According to HSE12s, tetragonal Sc5SiTe4(100) (space group I4/m) (13.6 Å film) has an electron work function of 3.07 eV. According to DFT-r2SCAN, orthorhombic intermetallic TaW3Mo4(010) (space group Immm) (8.9 Å film) has an electron work function of 4.71 eV. According to DFT-r2SCAN, tetragonal intermetallic Ba4Mg5La(110) (space group P4/mmm) (8.9 Å film) has an electron work function of 2.64 eV. At the HSE12s level, the (101) surface of Ta3B2 (space group P4/mbm) (7.2 Å film) shows an electron work function of 3.81 eV. At the DFT-PBEsol level, a Ni-for-In substitution (Ni_In) in a sheet of InGaTe2 (indium gallium telluride) (1 in 9) (remark: doubtful) shows an electron work function of 4.86 eV. According to DFT-r2SCAN, orthorhombic intermetallic Ru3Ga2Al(100) (space group Cmmm) (4.2 Å film) has an electron work function of 4.65 eV. According to DFT-r2SCAN, a (10-10) film of ScZr8 (about 7 Å thick ({11-20} on the underlying hexagonal axes), with Ta for the outermost Zr) has an electron work function of 4.59 eV. According to DFT-PBEsol, tetragonal intermetallic Ag5Cu3(100) (space group I4mm) (7.9 Å film) has an electron work function of 4.43 eV. At the DFT-r2SCAN level, tetragonal IrLaGeN(100) (space group P4/nmm) (12.1 Å film) shows an electron work function of 3.18 eV. At the optB88-vdW level, the (11-20) face of rhombohedral CoPtNiSi3 (cobalt platinum nickel silicide) (space group R3m) (5.6 Å film) (remark: doubtful: the cells may differ in a second way, such as a distortion that only some of them made, so their differences needn't come from the stated change) shows an electron work function of 4.94 eV. According to DFT-PBEsol, tetragonal intermetallic RhPt2(101) (space group I4_1/amd) (7.6 Å film) has an electron work function of 5.50 eV. At the DFT-HSE06 level, tetragonal intermetallic Ti4Ga5Sn(110) (space group P4/m) (17.9 Å film) shows an electron work function of 3.57 eV. According to vdW-DF3-opt1, a (100)-oriented slab of intermetallic HfNbPd (about 8 Å thick (on the ordered crystal's own axes), with Pt for the outermost Pd) has an electron work function of 4.02 eV. At the DFT-HSE06 level, the (010) surface of Sc5ZrRh6 (space group Cmmm) (13.5 Å film) shows an electron work function of 3.94 eV. At the SOGGA level, the (010) surface of HfRh6Al5 (space group Cmmm) (12.6 Å film) shows an electron work function of 4.94 eV. According to DFT-PBEsol, tetragonal intermetallic Ag9Cu(101) (space group P4/m) (6.8 Å film) has an electron work function of 4.30 eV. At the DFT-r2SCAN level, the (010) face of orthorhombic Au3In5Sb (gold indium antimonide) (space group Imm2) (13.9 Å film) shows an electron work function of 4.26 eV. According to DFT-PBEsol, a (110) film of VFeGa (about 10 Å thick, with In for the outermost Ga) has an electron work function of 4.43 eV. At the DFT-PBEsol level, the (11-20) face of rhombohedral PrAlH6 (praseodymium aluminum hydride) (space group R-3m) (15.7 Å film) shows an electron work function of 4.17 eV. At the r²SCAN+rVV10 level, Heusler GaNi2Ta(110) (8.4 Å film) shows an electron work function of 4.63 eV. According to GAM, the (110) face of tetragonal TmVO4 (thulium vanadium oxide) (space group I4_1/amd) (5.0 Å film) has an electron work function of 7.03 eV. At the DFT-r2SCAN level, the (10-10) surface of Zr6CO2 (space group P-31m) (14.6 Å film) shows an electron work function of 3.08 eV. At the DFT-PBEsol level, the (110) surface of Ti4TaFe5 (space group P4/mmm) (8.3 Å film) shows an electron work function of 4.56 eV. According to DFT (LDA), orthorhombic Sc3GeTe2(001) (space group Fddd) (12.0 Å film) has an electron work function of 3.91 eV. At the DFT-r2SCAN level, monoclinic intermetallic PdAuAg4(100) (space group C2/m) (12.8 Å film) shows an electron work function of 4.20 eV. At the DFT-r2SCAN level, the (100) surface of Ta8Pd (space group I4/mmm) (14.4 Å film) shows an electron work function of 3.93 eV. At the DFT-PBEsol level, the (001) surface of SrMg2Pt (space group Cmcm) (8.1 Å film) shows an electron work function of 3.19 eV. According to DFT-HSE06, rhombohedral intermetallic In8GaSn6(0001) (space group R-3) (12.7 Å film) has an electron work function of 3.96 eV. According to DFT (LDA), a (110)-oriented slab of intermetallic MoNi2Zn (about 7 Å thick) has an electron work function of 4.46 eV. At the DFT-HSE06 level, the (11-20) face of hexagonal BaPdP (barium palladium phosphide) (space group P6_3/mmc) (6.2 Å film) shows an electron work function of 2.75 eV. According to DFT-PBEsol, orthorhombic intermetallic CaLaNiCu(010) (space group Amm2) (7.9 Å film) has an electron work function of 3.12 eV. According to DFT-r2SCAN, cubic intermetallic MnFe2Ga(110) (space group Fm-3m) (7.9 Å film) (remark: not the ground state; doubtful) has an electron work function of 4.67 eV.